DFT results

At the DFT (PBEsol) level, a thin film exposing the (001) face of RhIr2 (ca. 11 Å thick, outermost rhodium exchanged for silver) shows a mean nearest-neighbour (NN) spacing of 2.657 Å, an out-of-plane distance between the outermost atoms of 10.06 Å and a nearest-neighbour separation between a substitutional atom and the host film of 2.724 Å. At the DFT (r2SCAN) level, the (100) surface of Sc3Ir2Cu (space group Cmmm) (9.1 Å film) shows a mean nearest-neighbour (NN) spacing of 2.696 Å, a film thickness (nucleus to nucleus) of 7.232 Å and a shortest interatomic distance d_min of 2.651 Å. At the DFT (r2SCAN) level, AlBAs2(100) (space group P-4m2, no. 115) (film 9.1 angstroms in thickness) shows a mean nearest-neighbour (NN) spacing of 2.209 Å, a film thickness (nucleus to nucleus) of 8.251 Å and a shortest interatomic distance d_min of 2.009 Å. According to DFT (r2SCAN), the (100) surface of CuFeSb (space group P4/nmm) (7.7 Å film) has a mean nearest-neighbour (NN) spacing of 2.579 Å, a film thickness (nucleus to nucleus) of 6.168 Å and a shortest interatomic distance d_min of 2.494 Å. At the DFT (r2SCAN) level, Cu2NiSi(100) (space group I-4m2, no. 119) (film 5.4 angstroms in thickness) shows a mean nearest-neighbour (NN) spacing of 2.406 Å, a film thickness (nucleus to nucleus) of 3.655 Å and a shortest interatomic distance d_min of 2.363 Å. At the DFT (r2SCAN) level, In2Zn2Mg2Sr(11-20) (space group R-3m, no. 166) (film 11.5 angstroms in thickness) shows a mean nearest-neighbour (NN) spacing of 2.841 Å, a film thickness (nucleus to nucleus) of 9.573 Å and a shortest interatomic distance d_min of 2.563 Å. According to DFT (r2SCAN), the (100) surface of PdCu5 (space group Cmmm) (5.5 Å film) has a mean nearest-neighbour (NN) spacing of 2.505 Å, a film thickness (nucleus to nucleus) of 3.771 Å and a shortest interatomic distance d_min of 2.454 Å. At the DFT (r2SCAN) level, Co2Sc3Si4(010) (space group C2/m, no. 12) (film 7.8 angstroms in thickness) shows a mean nearest-neighbour (NN) spacing of 2.398 Å, a film thickness (nucleus to nucleus) of 6.064 Å and a shortest interatomic distance d_min of 2.143 Å. According to DFT (PBEsol), the (100) surface of MnFeHfSi2 (space group I-4m2) (3.7 Å film) has a mean nearest-neighbour (NN) spacing of 2.373 Å, a film thickness (nucleus to nucleus) of 3.157 Å and a shortest interatomic distance d_min of 2.269 Å. At the DFT (r2SCAN) level, Ba4SbS2(110) (space group Cmcm, no. 63) (film 8.9 angstroms in thickness) shows a mean nearest-neighbour (NN) spacing of 3.085 Å, a film thickness (nucleus to nucleus) of 8.921 Å and a shortest interatomic distance d_min of 2.975 Å. According to hybrid DFT (HSE06), Ti2HfGeO8(010) (space group Immm, no. 71) (film 9.7 angstroms in thickness) has a mean nearest-neighbour (NN) spacing of 1.887 Å, a film thickness (nucleus to nucleus) of 8.946 Å and a shortest interatomic distance d_min of 1.784 Å. At the hybrid DFT (HSE06) level, TiSrF6(11-20) (space group R-3m, no. 166) (film 7.2 angstroms in thickness) shows a mean nearest-neighbour (NN) spacing of 1.951 Å, a film thickness (nucleus to nucleus) of 6.293 Å and a shortest interatomic distance d_min of 1.806 Å. According to DFT (r2SCAN), ZnRhHfSc(110) (space group P4mm, no. 99) (film 6.9 angstroms in thickness) has a mean nearest-neighbour (NN) spacing of 2.732 Å, a film thickness (nucleus to nucleus) of 4.778 Å and a shortest interatomic distance d_min of 2.613 Å. According to DFT (r2SCAN), Ni4Co(001) (space group I4/m, no. 87) (film 5.2 angstroms in thickness) has a mean nearest-neighbour (NN) spacing of 2.423 Å, a film thickness (nucleus to nucleus) of 3.487 Å and a shortest interatomic distance d_min of 2.417 Å. According to DFT (r2SCAN), Bi3AsSe3(010) (space group P2_1/m, no. 11) (film 4.2 angstroms in thickness) has a mean nearest-neighbour (NN) spacing of 2.717 Å, a film thickness (nucleus to nucleus) of 2.429 Å and a shortest interatomic distance d_min of 2.657 Å. According to DFT (r2SCAN), BiScSe3(100) (space group P2_1/m, no. 11) (film 13.0 angstroms in thickness) has a mean nearest-neighbour (NN) spacing of 2.694 Å, a film thickness (nucleus to nucleus) of 12.91 Å and a shortest interatomic distance d_min of 2.521 Å.